- Na2MgHfTe4 (space group No. 10): r2SCAN+rVV10 electron mass (along b) 0.16 m_e, electron mass (along [101]) 0.93 m_e, electron mass (at 3° from [10−1]) 35 m_e